Task: estimate the ωB97M-V//ωB97X-D3(BJ) result for gaseous ZnMe(O2CH) (name: (formato)(methyl)zinc).
Answer: Zn 4s character of the excess-electron orbital in the relaxed anion 47 %, C 2p character of the excess-electron orbital in the relaxed anion 13 %, C 2s character of the excess-electron orbital in the relaxed anion 4 %, O 2p character of the excess-electron orbital in the relaxed anion 4 %, excess-electron MO fraction outside the free atoms' occupied AO shells (optimized anion) 29 % and excess-electron orbital RMS radius (optimised anion) 2.3 Å